First-principles data

DFT (r2SCAN) gives Ta at the Σ3 (112)[1-10] symmetric tilt grain boundary (coherent twin) in bcc W (on W sites, solute coverage 1.36 atoms/nm²) (remark: the solute's site lies off the boundary plane) a minimum Ta-W internuclear distance of 2.77 Å, a Bader charge on the tantalum solute of 0.83 e and a normal expansion relative to the clean grain boundary of 0.02 Å.
DD-PBE0 on HSE06 geometries gives Sn on Si's site next to interstitial Co in diamond cubic Si (Fd-3m) (charge +1, spin 1, about C2v symmetry, nucleus: Si with 4 Si at 2.35 to 2.39 Å and 1 Co at 2.76 Å, 2.76 Å from the atom with the most spin, mean of 4 alike) a ∫(ρ↑ − ρ↓) dV over the atom's Voronoi cell of 0.003 electrons.
DFT (r2SCAN) gives C at a vacancy trap on the Si sublattice of tantalum disilicide (P6222, hexagonal) (C coordinated by 5 Si and 5 Ta) (remark: not checked against measurements) an Eb of interstitial C to the vacancy (no ZPE, Eb > 0 for attraction) of 1.99 eV and an interstitial C–vacancy binding energy including zero-point energy (positive = attractive) of 2.08 eV.
HSE06 on r2SCAN geometries predicts that an O atom (bonded to 2 In and 1 Ga; 2.97 Å from the defect) at interstitial H (charge -1; as H on metal; nearest metals Zn at 1.7 Å, Zn at 1.7 Å, Ga at 2.6 Å, Ga at 3.1 Å and In at 3.3 Å) in amorphous phase of In-Ga-Zn-O with 1:4:1 cation stoichiometry (remark: such values missed their lab check; a learned potential made the glass; usually not the lowest form at this charge; the sign means little, as η is near 1) has a NQCC C_Q for ¹⁷O of -5.75 MHz.